Calculated properties

We ran MACE-MPA-0 (machine-learned potential) on Co3Zn in P-6m2 and found that its elastic modulus C44 is 65.57 GPa and its ν_H is 0.307.
We ran MACE-MPA-0 (machine-learned potential) on ZrRu2Ge2 in I4/mmm and found that its elastic modulus C44 is 18.03 GPa, its ν_H is 0.391, its aggregate compressional wave velocity V_P is 4.953 km/s, its polycrystalline transverse sound velocity is 2.092 km/s and its elastic Debye temperature θ_D is 273.4 K.